Simulation summary

| Crystal | Symmetry | System | Functional | Result | experiment |
|---|---|---|---|---|---|
| MnAu$_2$ | I4/mmm | (001) surface, slab thickness = 4.3 Å | PBE | work function 4.7 eV | - |
| 6H-CdI$_2$ | P3m1 | - | vdW-DF-cx | calculated widest gap near the Fermi level 2.193 eV; calculated gap between filled and empty levels 2.193 eV | CdI2 (phase not stated): band gap = 3.48 eV |
| Ge$_3$C | Cm | - | PBE | lattice constant a 12.10 Å; lattice constant b 3.660 Å; lattice constant c 10.56 Å; β of the conventional cell 115.1 ° | - |
| 9R Li | - | neutral Li vacancy (site 1 of 2), periodic cell with 48 atoms | rSCAN | density of states within about 0.4 eV of the Fermi level 0.435 states/eV per atom | - |
| In2PAs | I-42d | neutral In-on-As antisite, 32-atom cell | PBEsol | mean outward shift of the defect site's first shell of neighbours 0.135 Å; largest shift of a host atom 0.136 Å | - |
| EuCo$_2$Al$_9$ | P6/mmm | neutral Co vacancy, 24-atom supercell, elemental reference states | SevenNet-l3i5 (machine-learned potential) | formation energy 2.1 eV | - |
| Sc$_2$Ge$_2$S$_5$ | P$\bar{3}$m1 | isolated sheet, 1-layer | vdW-DF-cx | electron affinity 4.9 eV | - |
| ilmenite-type ZnTiO$_3$ | - | (0001) surface, slab thickness = 4.6 Å | PBEsol | mean distance to the nearest neighbour 1.880 Å; distance between the film's outermost nuclei 2.881 Å; shortest distance between two atoms 1.871 Å | - |